We ran DFT (PBEsol) on an isolated Mn adatom at the B-type step (triangular microfacet) on Mg(0001) and found that its adatom energy at the step bottom relative to the terrace is -0.871 eV.
We ran r2SCAN+rVV10 on a single Ni adatom at an A step (with a square microfacet) of Au(111) and found that its adatom energy at the step bottom relative to the terrace is -0.868 eV.
When a single Al adatom at an A step (with a square microfacet), with Mg in every second site of its edge, of Al(111) is calculated with DFT (PBEsol) (remark: the adatom is metastable, as it's lower once it enters or rearranges the surface; the added element's arrangement is assumed), the adatom energy at the step bottom relative to the terrace is -0.674 eV.
When an isolated W adatom at the B-type step (triangular microfacet) on Cu(111) is calculated with r2SCAN+rVV10 (remark: the adatom is metastable, as it's lower once it enters or rearranges the surface; functionals disagree on its spin), the adatom energy at the step bottom relative to the terrace is -1.126 eV.
When a single Ir adatom at a B step (with a triangular microfacet), with Co in every second site of its edge, of Ir(111) is calculated with r2SCAN+rVV10 (remark: the adatom is metastable, as it's lower once it enters or rearranges the surface; the added element's arrangement is assumed), the adatom energy at the step bottom relative to the terrace is -0.931 eV.
When a single Fe adatom at an A step (with a square microfacet) of Ru(0001) is calculated with RPBE, the adatom energy at the step bottom relative to the terrace is -0.849 eV.
When an isolated Mo adatom at the B-type step (triangular microfacet) on Ag(111) is calculated with RPBE (remark: the adatom is metastable, as it's lower once it enters or rearranges the surface), the adatom energy at the step bottom relative to the terrace is -0.557 eV.